compound	symmetry	functional	remark	result
trigonal V5Tl3O14 (10-11) surface	P31m	r2SCAN	may be polar	surface formation energy 0.45 J/m^2
SiPN3	P21	r2SCAN+rVV10	-	net spin moment 0.00 Bohr magnetons per atom